## gaseous (N,N'-diisopropylacetamidinato)copper dimer ([Cu(iPr-amd)]2), Cu atom (bonded to 2 N; one of 2 alike), free gas-phase molecule
r²SCAN+rVV10 results
r(Cu-N): 1.86 Å